{"formula": "La4Pt3Cu", "sg": "Pmm2", "xc": "r²SCAN", "product of resistivity and electron mean free path along the least favourable axis [×10⁻¹⁶ Ω m²]": 18.9}
{"formula": "LiMnP2O7", "sg": "C2", "xc": "r2SCAN+U", "mean Bader effective charge Q_B of Li [e]": 0.92, "mean Bader effective charge Q_B of Mn [e]": 1.98, "mean Bader effective charge Q_B of P [e]": 3.90, "mean Bader effective charge Q_B of O [e]": -1.53}
{"formula": "ScTi4Co5", "sg": "P4/mmm", "xc": "r²SCAN", "bulk modulus [GPa]": 146}
{"formula": "Ba2Pt4SnSb3", "sg": "P-4m2", "xc": "r²SCAN", "5p orbital population per Ba atom (occupied states)": 6.0, "occupied Ba 5p band center relative to the Fermi level [eV]": -13.45, "5d orbital population per Pt atom (occupied states)": 9.2, "occupied Pt 5d band center relative to the Fermi level [eV]": -3.37, "5s orbital population per Sn atom (occupied states)": 1.6, "occupied Sn 5s band center relative to the Fermi level [eV]": -7.44}
{"formula": "SrRhPt2Ga4", "sg": "R-3m", "xc": "r²SCAN", "product of resistivity and electron mean free path along the least favourable axis [×10⁻¹⁶ Ω m²]": 40.0}
{"formula": "CeAg3Cl7", "sg": "Cm", "xc": "r2SCAN+rVV10", "E_form [eV/atom]": -1.4}
{"formula": "Ca2InTaO6", "sg": "P21/c", "xc": "r²SCAN", "Ta–O nearest-neighbor distance [Å]": 1.98, "In–O nearest-neighbor distance [Å]": 2.15, "Ca–O nearest-neighbor distance [Å]": 2.32}
{"formula": "Mn3Al", "sg": "Pmmm", "xc": "r²SCAN", "ω_p [eV]": 2.62, "v_F,rms [×10⁵ m/s]": 2.83, "ρ·λ [×10⁻¹⁶ Ω m²]": 21.4, "ω_p,min [eV]": 1.38, "maximum plasma frequency [eV]": 3.93, "best-axis ρλ [×10⁻¹⁶ Ω m²]": 10.1}
{"formula": "SrAl2Si2O8", "sg": "C2/c", "xc": "HSE06", "calculated smallest direct band-gap energy E_g,dir [eV]": 6.56, "calculated band gap in the presence of spin-orbit coupling [eV]": 6.54}
{"formula": "Na2TlInCl6", "sg": "R3", "xc": "HSE06", "calculated band-gap energy [eV]": 4.3}
{"formula": "Ba3CuIn2", "sg": "C2/c", "xc": "r²SCAN", "atomic volume [Å3/atom]": 38}
{"formula": "NiGa2Al6", "sg": "Immm", "xc": "r²SCAN", "Ni-3d N(E_F) per eV per Ni atom": 0.23, "Ga-4s N(E_F) per eV per Ga atom": 0.028, "Ga-4p N(E_F) per eV per Ga atom": 0.17, "Al-3p N(E_F) per eV per Al atom": 0.13}
{"formula": "Cs2AlHF4", "sg": "P4/mmm", "xc": "r²SCAN", "electron band mass [m₀]": 0.87}
{"formula": "La2Pd2SbAs", "sg": "P-6m2", "xc": "r²SCAN", "Fermi-level density of states g(E_F) in the presence of SOC [per eV per atom]": 0.19}
{"formula": "Bi2CuIrO8", "sg": "Cmmm", "xc": "r2SCAN+U", "Ir–O nearest-neighbor distance [Å]": 1.91, "Cu–O nearest-neighbor distance [Å]": 1.93, "Bi–O nearest-neighbor distance [Å]": 2.13}
{"formula": "HfNiP", "sg": "P-6m2", "xc": "r²SCAN", "average Bader volume of Hf [Å^3]": 13.0, "average Bader volume of Ni [Å^3]": 13.1, "average Bader volume of P [Å^3]": 16.9}
{"formula": "V3RhAu", "sg": "I4mm", "xc": "r²SCAN", "product of resistivity and electron mean free path along the least favourable axis [×10⁻¹⁶ Ω m²]": 17.4}
{"formula": "La3As2S", "sg": "Immm", "xc": "r2SCAN+rVV10", "g(E_F) [per eV per atom]": 0.30}
{"formula": "BaAg(SeO4)2", "sg": "P-1", "xc": "r²SCAN", "elastic constant C44 [GPa]": 21.9, "elastic constant C55 [GPa]": 32.0, "elastic constant C66 [GPa]": 24.3, "elastic constant C14 [GPa]": -14.1, "elastic constant C15 [GPa]": -2.0, "elastic constant C16 [GPa]": 5.7}
{"formula": "Ag3Sc3HfTe8", "sg": "R-3m", "xc": "r2SCAN+rVV10", "rigidity modulus [GPa]": 18.5, "modulus of elasticity [GPa]": 49.5, "Poisson's ratio": 0.34, "crystallographic density D_x [g/cm^3]": 6.59, "B [GPa]": 50.4, "universal anisotropy factor A_U": 1.4}
{"formula": "CoNi2", "sg": "Cmcm", "xc": "r²SCAN", "spectral width of the indefinite-permittivity range [eV]": 0.00, "average imaginary part of the interband relative permittivity (800–2500 nm)": 40}
{"formula": "Pd4PtAg3", "sg": "C2/m", "xc": "r²SCAN", "Pd–Pt nearest-neighbor distance [Å]": 2.76, "Pd–Ag nearest-neighbor distance [Å]": 2.80, "first-neighbor distance r(Pd–Pd) [Å]": 2.80, "Pt–Ag nearest-neighbor distance [Å]": 2.81}
{"formula": "Y3MgC4", "sg": "Immm", "xc": "r²SCAN", "ω_p [eV]": 2.98, "v_F,rms [×10⁵ m/s]": 4.19, "ρ·λ [×10⁻¹⁶ Ω m²]": 25.2, "ω_p,min [eV]": 2.56, "maximum plasma frequency [eV]": 3.22, "best-axis ρλ [×10⁻¹⁶ Ω m²]": 22.0}
{"formula": "Mn2Co2Pd2GaAl", "sg": "P-4m2", "xc": "r²SCAN", "Mn-3d N(E_F) per eV per Mn atom": 0.26, "Co-3d N(E_F) per eV per Co atom": 0.23, "Pd-4d N(E_F) per eV per Pd atom": 0.10, "Ga-4s N(E_F) per eV per Ga atom": 0.036, "Ga-4p N(E_F) per eV per Ga atom": 0.24, "Al-3p N(E_F) per eV per Al atom": 0.23}